Simulation summary

## B₂Co₃Ti in P6/mmm, no. 191
HSE12s results
remark: doubtful: the cell isn't fully relaxed
net moment: 0.82 μB/atom